rutile TiO₂ with 2 Sc_Ti and 1 V_O per 24-f.u. cell, most stable configuration found, fully relaxed cell, P1 symmetry, parent rutile axes a ≤ b, monodomain response at 0 K and fixed strain by PBEsol (remark: the same calculation in r2SCAN+rVV10 missed its lab check; a very soft mode makes the permittivity uncertain along one axis; the cell is polar, so this may be a frozen ferroelectric's response; undoped rutile TiO2 comes out much too soft) -> static relative permittivity εr (lowest principal value) 139, middle eigenvalue of ε_static 239, maximum principal static relative permittivity 850
O vacancy near the interface of amorphous Al₂O₃ on monolayer MoS₂, interface 1, depth 4.4 Å into a-Al₂O₃, 3 aluminum neighbors by HISS (remark: one site in one model; includes a wider rearrangement of the stack; not converged with the cell's size; a lower structure may be missing; the same calculation in HSE06 missed its lab check) -> effective electron correlation energy, U_eff, of the defect in charge state +1 -0.36 eV
In-Ga-O in the amorphous phase (In:Ga at. ratio 2:1), In atom (bonded to 5 O and 1 H; to 6 O without the defect; 2.31 Å from the defect) at an O vacancy holding one H (charge +1; as H on metal; the missing O was bonded to 4 In; nearest metals In at 2.1 Å, In at 2.1 Å, In at 2.4 Å, In at 2.5 Å and Ga at 3.4 Å) by LAK on r2SCAN geometries (remark: such values missed their lab check, which had only other elements; a learned potential made the glass) -> nuclear quadrupole interaction constant C_Q(¹¹⁵In) 211 MHz
cubic TaC [Fm3̄m, cubic], freestanding 0.64 nm (111) film, 5 atomic layers, Ta-terminated on both sides, T = 300 K, transport along [101̄] by PBEsol + non-self-consistent spin-orbit coupling on rescaled r2SCAN geometries (remark: not checked against measurements) -> width-normalized ballistic conductance 7.50 G₀/nm, area-normalized ballistic conductance 0.906 ×10¹⁵ S/m², area-normalized ballistic conductance relative to bulk 0.839, bulk-normalized conductivity (CRTA, same τ as bulk) 0.368
otherwise H-covered 3C-SiC(001)-2×1, reaction Cl* + H* → HCl(g) (recombinative desorption) at the two atoms of one dimer (Si-Cl and Si-H), 1.52 nm² supercell by r2SCAN+rVV10 (remark: this method missed its lab check on barriers; no saddle was found) -> Ea 3.99 eV
a-SiO₂ (4.1 OH/nm²), band of the scissor of CH2 bonded to C and Si (one mode per cell) at the reacting site after the step O-H* + O-Si(nPr)Cl2* → (O)2Si(nPr)Cl* + HCl (earlier: Si(nPr)Cl3 binds at O-H and loses Cl as HCl), 1.5 nm² surface cell by PBEsol (remark: such values missed their lab check in r2SCAN+rVV10; one small patch, and a learned potential made the glass; the product may have lower forms) -> harmonic frequency 1362 cm⁻¹
AlN (wurtzite), Ca content 25% and Sn content 25% of cation sites, zero stress, one Al₂₄Ca₁₂Sn₁₂N₄₈ special quasirandom structure (SQS), single-domain by PBEsol (remark: not checked against measurements; the gap is narrow, which makes responses unsure) -> e33 1.62 C/m², e31 -0.62 C/m², e15 -0.39 C/m², e31,f piezoelectric coefficient of a substrate-clamped film -1.38 C/m²
breaking of the silicon–silicon bond in Si(SiH₃)(SnH₃)(OH)-SiH₃ (a molecular model of SiGeSn) by the HF₂⁻ ion in water, plus 3 explicit H2O, etchant conc. 1 M, proceeding associatively by ωB97M-V/SMD//B3LYP-D4 (remark: this method missed its lab check; no saddle was found, so a constrained structure stands in for it) -> Gibbs free energy of TS2 (Si–Si bond cleavage) relative to the separated reactants at 25 °C 68.3 kJ mol⁻¹
In-Ga-O in the amorphous phase (In:Ga at. ratio 1:2), O atom (bonded to 1 In and 1 Ga at 1.81 to 2.07 Å), pristine structure from quench run 4 by LAK on r2SCAN geometries (remark: such values missed their lab check; a learned potential made the glass) -> C_Q (e²qQ/h) of ¹⁷O -5.56 MHz
bare m-ZrO₂(1̄11) surface, I atom (bonded to Zr of the surface; accepting an H bond from O) of reacted HI (split into I (on Zr) and H (on O)), at a coverage of 0.75/nm² by PBEsol ΔSCF on r2SCAN+rVV10 geometries (remark: its lab check passed, but had no case like this; other products may be lower) -> EB(I 3d5/2) (adsorbate-free surface E_vac = 0, calibrated to one experimental line) 624.11 eV
Hf at the coincidence interface of Cu(111) with two sheets of graphene, one solute atom per 0.66 nm², matched at 12:13 surface cells, rotated by 16.1°, graphene strained by -1.5% and -1.5% by r2SCAN+rVV10 (remark: the same calculation in r2SCAN missed its lab check; an idealized interface, with no sites tried inside the graphene) -> Rice-Wang change in work of separation per solute atom, solute on the Cu fracture surface (negative if embrittling) 0.56 eV, change in the Griffith work of interfacial separation due to the solute (solute on the Cu fracture surface) 0.14 J/m²
the gas-phase protolysis Ni(CH2CHCH2)Cp + HBr → Ni(CH2CHCH2)Br + CpH by ωB97X-D3(BJ) -> entropy of reaction at 298 K and 1 bar 43.7 J/(mol K), ΔZPE of reaction 9.1 kJ mol⁻¹